[r2SCAN + spin-orbit coupling] monoclinic FeZr₂ [C2/m]: orbital contribution to the Fe magnetic moment with spins oriented along [−0.03 0 1] = 0.042 Bohr magnetons
[r2SCAN + spin-orbit coupling] triclinic BiVO₅P [P-1]: orbital contribution to the V magnetic moment with spins oriented along [1 −0.40 −0.34] = -0.050 Bohr magnetons, orbital contribution to the V magnetic moment with spins oriented along [0.05 1 −0.84] = -0.031 Bohr magnetons
[r2SCAN + spin-orbit coupling] tetragonal Ni₆FeTi [P4/mmm]: orbital contribution to the Fe magnetic moment with spins oriented along the c axis = 0.051 Bohr magnetons, orbital moment of Fe for a-axis magnetisation = 0.051 Bohr magnetons
[r2SCAN + spin-orbit coupling] ScTaFeRu [P4mm]: Fe orbital magnetic moment (spin quantization axis along [110]) = 0.014 Bohr magnetons, Ru orbital magnetic moment (spin quantization axis along [110]) = -0.001 Bohr magnetons
[r2SCAN + spin-orbit coupling] monoclinic MnNb₂Ti₃ [P2₁/m]: orbital contribution to the Mn magnetic moment with spins oriented along [1 0 −0.28] = 0.004 Bohr magnetons, orbital contribution to the Mn magnetic moment with spins oriented along [0.57 0 1] = 0.007 Bohr magnetons
[r2SCAN + spin-orbit coupling] trigonal CrScI₆ [P-31m]: orbital contribution to the I magnetic moment with spins oriented along the c axis = 0.010 Bohr magnetons, Cr orbital magnetic moment (spin quantization axis along [210]) = 0.058 Bohr magnetons, I orbital magnetic moment (spin quantization axis along [210]) = 0.012 Bohr magnetons
[r2SCAN + spin-orbit coupling] NbMnB3 [Cmcm]: orbital contribution to the Mn magnetic moment with spins oriented along the c axis = 0.019 Bohr magnetons, orbital moment of Mn for a-axis magnetisation = 0.022 Bohr magnetons
[r2SCAN + spin-orbit coupling] monoclinic Mn₂Y₂Ge₂C [C2/m]: μ_orb of Mn (spins ∥ b) = 0.008 Bohr magnetons, orbital contribution to the Mn magnetic moment with spins oriented along [0.28 0 1] = 0.007 Bohr magnetons